Calculated properties

formula	symmetry	theory	remark	E_mix (ref. Mn2FePtNi8 and Mn2FePtPd8, both Cm) [meV per atom]
Mn2FePtNi4Pd4	P1, No. 1	HSE06 hybrid DFT	doubtful: it includes the strain energy of another functional's geometry	-15.16